DFT results

| crystal | case | functional | remark | result |
|---|---|---|---|---|
| gaseous TaH2F3 | name: trifluorodihydridotantalum | ωB97X-D3(BJ) | - | ZPE correction 0.589 eV; lowest normal-mode frequency (harmonic) 136 1/cm; highest harmonic frequency ω_max 1981 1/cm |
| the aqueous reaction H2O + [Si(OH)3(OIn(OH)3)]⁻ → Si(OH)4 + [In(OH)4]⁻ | undissociated molecules at 1 mol/L in pure water, no explicit solvent | ωB97M-V/C-PCM//B3LYP-D4 | checked against only a few measurements | free-energy change ΔG from reactants to products at 25 °C 25.7 kJ/mol |
| aminated monoclinic HfO2(001), with 3.8 bridging NH2 and 3.8 bridging OH per nm² | band of the O-H stretch of hydrogen-bonded OH bonded to two Hf (4 modes per cell), 1.1 nm² cell | r²SCAN+rVV10 | such values missed their lab check in r2SCAN+rVV10; rough for a hydrogen-bonded group | anharmonic frequency (Morse estimate) 2740 1/cm |
| the reaction CCCHCC* → CHCC* + C2* on Al-terminated θ-CuAl2(001) | - | harmonic transition-state theory on rev-vdW-DF2 | this method missed its lab check on barriers | decadic logarithm of the forward rate coefficient in s⁻¹ at 200 °C 4.8; decadic logarithm of the forward rate coefficient in s⁻¹ at 300 °C 6.0; decadic logarithm of the forward rate coefficient in s⁻¹ at 400 °C 7.0 |
| dissociative electron ionisation of isolated NiF(OH) (products: NiF, OH⁺, 2 e⁻) | - | B2GP-PLYP-D3(BJ)//ωB97X-D3(BJ) | not checked against measurements | reaction threshold energy from thermochemistry at 0 K 16.61 eV |
| a-InGaZnO4 model prepared by cooling at 270 K/ps | Ga atom (with a share of the trapped electrons; neighbours O at 1.87, 1.91 and 1.91 Å; nearest metal In at 2.88 Å; 1.59 Å from the defect) at an O vacancy (charge 0; the missing O was bonded to 2 In, 1 Ga and 1 Zn; nearest metals Ga at 1.6 Å, In at 1.9 Å, Zn at 2.0 Å, In at 2.3 Å and In at 3.6 Å) | LAK ΔSCF on r²SCAN geometries | not checked against measurements; a learned potential made the glass | ΔBE(Ga 2p) relative to the Ga mean in the defect-free film -0.56 eV |
| GaN(0001), with OH on three in four of the top Ga atoms and H2O on the rest | surface O atom (bonded to 2 H and Ga; donating an H bond to Cl, donating an H bond to O; level with the adsorbate-free surface's top heavy atom) beside the adsorbed product of the step O-H* + HfCl4 → O-HfCl3* + HCl, coverage 0.95 per nm² | r²SCAN on r²SCAN+rVV10 geometries | the slab has an unscreened polarization field; the surface is metastable, as it has a lower form; the product may have lower forms | net Bader charge of the oxygen atom in the ground state -1.31 e; O Bader charge (core-hole state, incl. hole charge) -0.85 e |
| initially bare bixbyite Y2O3(111), after replacing 6.2 O per nm² by 2 Cl each | reaction O(surface) + 2 HCl(g) → 2 Cl(surface) + H2O(g), 1.94 nm² cell | r²SCAN+rVV10 | not checked against measurements; a rebuilt layer, which a real surface needn't reach | avg. reaction energy, zero to current coverage -2.26 eV; incremental reaction energy, averaged from 4.6 per nm² up to this coverage -0.76 eV |
| Re(0001) with 8.6 F per nm² on its terrace | etch step *ReO3 + *F → ReO3F(g) (the Re is an adatom, and takes F from the terrace), 1.05 nm² cell | RPBE//r²SCAN+rVV10 | not checked against measurements; other bonds change too | energy of reaction with the products at infinite separation 0.78 eV; reaction energy excluding product desorption -0.37 eV; ΔE_des of the gaseous product 1.15 eV; energy cost of releasing the gaseous product from its lowest adsorbed form found 0.93 eV |
| reaction Ru(CH2CHCHCH2)(PhEt)(g) + 24 H2O(g) → Ru(s) + 12 CO2(g) + 32 H2(g) | PhEt: ethylbenzene | r²SCAN+rVV10//rev-vdW-DF2 | this method missed its lab check, putting depositions too far uphill | reaction energy (electronic) 13.29 eV; ΔG at 200 °C with each gas at 1 bar -2.00 eV; ΔG at 300 °C with each gas at 1 bar -4.01 eV; ΔG at 400 °C with each gas at 1 bar -6.11 eV |
| reaction Ir(C2H4)2Cp(g) + 2 Al(C2H5)3(g) → IrAl(s) + Al(C2H5)2Cp(g) + 5 C2H4(g) + C2H6(g) + H2(g) | - | optB88-vdW//rev-vdW-DF2 | this method missed its lab check, putting depositions too far uphill | reaction energy (electronic) -0.34 eV; ΔG at 200 °C with each gas at 1 bar -3.94 eV; ΔG at 300 °C with each gas at 1 bar -4.60 eV; ΔG at 400 °C with each gas at 1 bar -5.25 eV |
| amorphous SiO2 with 4.1 OH/nm² | reaction O-H* + GeH4 → O-GeH3* + H2, 1.45 nm² cell | ωB97M-V//r²SCAN+rVV10 with a CCSD(T) cluster correction | not checked against measurements; one patch of a glass that a learned potential made; the slab has a lower form | reaction energy with the products still adsorbed, referenced to the separated reactants -0.31 eV; energy of the separated products relative to the separated reactants -0.25 eV; energy required to desorb the gaseous product 0.07 eV |